Computed values

Task: estimate the r2SCAN+U+rVV10 result for orthorhombic CaMn$_{2}$Br$_{6}$ (#58).
Answer: net moment 0.00 μB/atom

Task: estimate the r2SCAN result for monoclinic BaPb$_{2}$WO$_{6}$ (#11).
Answer: energy of formation -2.14 eV/atom

Q: What does HSE06 give for monoclinic Li$_{2}$Ga$_{2}$O(BO$_{3}$)$_{2}$ (#15)?
A: The energy of formation is -2.28 eV/atom.

Q: What does r2SCAN give for tetragonal LiBaInSb$_{2}$ (#119)?
A: The density is 5.51 g/cm³, the energy above competing phases is -27 meV/atom and the cohesive energy is 3.06 eV/atom.